{"compound": "FeTi5", "space_group": "P4/mmm", "method": "HSE12s", "theoretical energy band gap [eV]": 0.00}
{"compound": "Hg3Se5Zn2", "space_group": "R3m", "method": "HSE06", "theoretical energy band gap [eV]": 0.41}
{"compound": "Sr2YSbO6", "space_group": "C2/m", "system": "on the lattice of Sr2ScSbO6", "method": "evGW0@r2SCAN", "theoretical energy band gap [eV]": 7.20}
{"compound": "Ba2BiInO6", "space_group": "R-3", "method": "r2SCAN", "theoretical energy band gap [eV]": 0.69}
{"compound": "LaRu2SiAs", "space_group": "I4mm", "system": "-0.5% biaxial strain in the (001) plane", "method": "HSE06", "theoretical energy band gap [eV]": 0.00}
{"compound": "Cl4InK2Tl", "space_group": "P2/m", "method": "DD-RSH-CAM", "theoretical energy band gap [eV]": 5.23}
{"compound": "NbN", "space_group": "Cm", "method": "HSE06", "theoretical energy band gap [eV]": 0.00, "measured": "NbN (phase not stated): band gap = 0 eV (a metal, no gap)"}
{"compound": "TaW2N3", "space_group": "R32", "system": "on the lattice of TaNb2N3", "method": "PBEsol", "theoretical energy band gap [eV]": 0.00}
{"compound": "half-Heusler AuScSn", "method": "HSE06", "theoretical energy band gap [eV]": 0.31}
{"compound": "C4Si4SnTa", "space_group": "P3m1", "method": "HSE06", "theoretical energy band gap [eV]": 0.00}
{"compound": "S8Sn3Zr", "space_group": "R-3m", "method": "sX-LDA", "theoretical energy band gap [eV]": 0.96}
{"compound": "CaCdCs2Sb2", "space_group": "P-4m2", "method": "r2SCAN50", "theoretical energy band gap [eV]": 3.20}
{"compound": "CuHg2ScTe4", "space_group": "Cm", "method": "HISS", "theoretical energy band gap [eV]": 1.42}
{"compound": "Mn2FeZn", "space_group": "P4/mmm", "method": "HISS", "remark": "doubtful: it relaxed to a cell whose proportions differ from the given one's by over 8%", "theoretical energy band gap [eV]": 0.00}
{"compound": "AgIn", "space_group": "Pmma", "method": "PBEsol+D3(BJ)", "theoretical energy band gap [eV]": 0.00}
{"compound": "silver aluminum sulfide", "space_group": "P3m1", "method": "r2SCAN", "theoretical energy band gap [eV]": 2.31, "measured": "AgAlS2 (chalcopyrite, I-42d): band gap = 3.13 eV"}